Calculated properties

the gas-phase reaction MgCp(NHtBu) → MgCp + NHtBu
functional: a collision-limit estimate on CCSD(T)//PBE0-D3(BJ)
remark: not checked against measurements
log10 of an upper bound on the high-pressure rate constant in s⁻¹ at 200 °C: -17.5
log10 of an upper bound on the high-pressure rate constant in s⁻¹ at 300 °C: -11.2
log10 of an upper bound on the high-pressure rate constant in s⁻¹ at 400 °C: -6.7

gas-phase reaction SiCl3(hmds) → SiCl3 + hmds, hmds: bis(trimethylsilyl)amido
functional: a collision-limit estimate on PBE0-D3(BJ)
remark: not checked against measurements
log10 of an upper bound on the high-pressure rate constant in s⁻¹ at 200 °C: -28.4
log10 of an upper bound on the high-pressure rate constant in s⁻¹ at 300 °C: -19.7
log10 of an upper bound on the high-pressure rate constant in s⁻¹ at 400 °C: -13.6

the gas-phase reaction [Al(NMe2)3]2 → 2 Al(NMe2)3
functional: a collision-limit estimate on r2SCAN-D4//PBE0-D3(BJ)
remark: not checked against measurements
log10 of an upper bound on the high-pressure rate constant in s⁻¹ at 200 °C: -1.2
log10 of an upper bound on the high-pressure rate constant in s⁻¹ at 300 °C: 2.4
log10 of an upper bound on the high-pressure rate constant in s⁻¹ at 400 °C: 5.0

gas-phase reaction Zr(OMe)4(PMe3) → Zr(OMe)4 + PMe3
functional: a collision-limit estimate on r2SCAN-D4//PBE0-D3(BJ)
remark: not checked against measurements; at the collision or kT/h limit
log10 of an upper bound on the high-pressure rate constant in s⁻¹ at 300 °C: 13.1

the gas-phase reaction InBr3(AsH3) → InBr3 + AsH3
functional: a collision-limit estimate on PBE0-D3(BJ)
remark: not checked against measurements
log10 of an upper bound on the high-pressure rate constant in s⁻¹ at 200 °C: 11.0
log10 of an upper bound on the high-pressure rate constant in s⁻¹ at 300 °C: 12.1
log10 of an upper bound on the high-pressure rate constant in s⁻¹ at 400 °C: 12.8

the gas-phase reaction MoF5(NHMe) → MoF5 + NHMe
functional: a collision-limit estimate on CCSD(T)//PBE0-D3(BJ)
remark: not checked against measurements
log10 of an upper bound on the high-pressure rate constant in s⁻¹ at 200 °C: -4.9
log10 of an upper bound on the high-pressure rate constant in s⁻¹ at 300 °C: -0.6
log10 of an upper bound on the high-pressure rate constant in s⁻¹ at 400 °C: 2.4

gas-phase reaction Ge(CF3)4 → Ge(CF3)3 + CF3
functional: a collision-limit estimate on ωB97M(2)//PBE0-D3(BJ)
remark: not checked against measurements
log10 of an upper bound on the high-pressure rate constant in s⁻¹ at 200 °C: -13.8
log10 of an upper bound on the high-pressure rate constant in s⁻¹ at 300 °C: -7.8
log10 of an upper bound on the high-pressure rate constant in s⁻¹ at 400 °C: -3.6

gas-phase reaction Ru(CO)4(py) → Ru(CO)4 + pyridine, py: pyridine
functional: a collision-limit estimate on ωB97M(2)//PBE0-D3(BJ)
remark: not checked against measurements
log10 of an upper bound on the high-pressure rate constant in s⁻¹ at 200 °C: 5.7
log10 of an upper bound on the high-pressure rate constant in s⁻¹ at 300 °C: 7.9
log10 of an upper bound on the high-pressure rate constant in s⁻¹ at 400 °C: 9.5

gas-phase reaction GaHMe2 → GaMe2 + H
functional: a collision-limit estimate on PBE0-D3(BJ)
remark: not checked against measurements
log10 of an upper bound on the high-pressure rate constant in s⁻¹ at 200 °C: -19.1
log10 of an upper bound on the high-pressure rate constant in s⁻¹ at 300 °C: -12.8
log10 of an upper bound on the high-pressure rate constant in s⁻¹ at 400 °C: -8.4

gas-phase reaction Si(NMe2)3(OMe) → Si(NMe2)3 + OMe
functional: a collision-limit estimate on PBE0-D3(BJ)
remark: not checked against measurements
log10 of an upper bound on the high-pressure rate constant in s⁻¹ at 200 °C: -32.4
log10 of an upper bound on the high-pressure rate constant in s⁻¹ at 300 °C: -23.3
log10 of an upper bound on the high-pressure rate constant in s⁻¹ at 400 °C: -16.9

gas-phase reaction LaCl3(AsH3) → LaCl3 + AsH3
functional: a collision-limit estimate on CCSD(T)//PBE0-D3(BJ)
remark: not checked against measurements
log10 of an upper bound on the high-pressure rate constant in s⁻¹ at 200 °C: 10.7
log10 of an upper bound on the high-pressure rate constant in s⁻¹ at 300 °C: 11.8
log10 of an upper bound on the high-pressure rate constant in s⁻¹ at 400 °C: 12.6

the gas-phase reaction InMe2(NHMe) → InMe2 + NHMe
functional: a collision-limit estimate on r2SCAN-D4//PBE0-D3(BJ)
remark: not checked against measurements
log10 of an upper bound on the high-pressure rate constant in s⁻¹ at 200 °C: -10.0
log10 of an upper bound on the high-pressure rate constant in s⁻¹ at 300 °C: -5.0
log10 of an upper bound on the high-pressure rate constant in s⁻¹ at 400 °C: -1.4

gas-phase reaction SiMe3(OtBu) → SiMe3 + OtBu
functional: a collision-limit estimate on CCSD(T)//PBE0-D3(BJ)
remark: not checked against measurements
log10 of an upper bound on the high-pressure rate constant in s⁻¹ at 200 °C: -35.2
log10 of an upper bound on the high-pressure rate constant in s⁻¹ at 300 °C: -25.6
log10 of an upper bound on the high-pressure rate constant in s⁻¹ at 400 °C: -18.9

the gas-phase reaction [Ca(NEt2)2]2 → 2 Ca(NEt2)2
functional: a collision-limit estimate on r2SCAN-D4//PBE0-D3(BJ)
remark: not checked against measurements
log10 of an upper bound on the high-pressure rate constant in s⁻¹ at 200 °C: -3.2
log10 of an upper bound on the high-pressure rate constant in s⁻¹ at 300 °C: 1.0
log10 of an upper bound on the high-pressure rate constant in s⁻¹ at 400 °C: 3.9

gas-phase reaction W(vinyl)Cl5 → WCl5 + vinyl
functional: a collision-limit estimate on PBE0-D3(BJ)
remark: not checked against measurements; spin-orbit coupling is treated only roughly
log10 of an upper bound on the high-pressure rate constant in s⁻¹ at 200 °C: 4.0
log10 of an upper bound on the high-pressure rate constant in s⁻¹ at 300 °C: 6.5
log10 of an upper bound on the high-pressure rate constant in s⁻¹ at 400 °C: 8.3

gas-phase reaction Mg(iPr-amd)2 → Mg(iPr-amd) + iPr-amd, iPr-amd: N,N'-diisopropylacetamidinato
functional: a collision-limit estimate on ωB97M-V//PBE0-D3(BJ)
remark: not checked against measurements
log10 of an upper bound on the high-pressure rate constant in s⁻¹ at 200 °C: -28.7
log10 of an upper bound on the high-pressure rate constant in s⁻¹ at 300 °C: -20.0
log10 of an upper bound on the high-pressure rate constant in s⁻¹ at 400 °C: -13.8